Computed values

| Formula | Space group | Method | Screening wave vector [Å⁻¹] |
|---|---|---|---|
| ordered In0.5Al0.5N | Pna21, no. 33 | a fit to the RPA's screening (on r2SCAN's bands) | 1.36 |